Calculated properties

r²SCAN run on ZrCoSi (space group Pnma), +3% biaxial strain in the (100) plane finished: average DOS within approximately ±0.4 eV of the Fermi level = 0.703 states/eV per atom, E_strained − E_unstrained = 28.64 meV/atom, direction-averaged in-plane stress σip (positive for tension) = 9.924 GPa
rVV10 run on C16H4F6P2Te2 (space group #2) finished: mh* (harmonic average over directions) = 1.383 m₀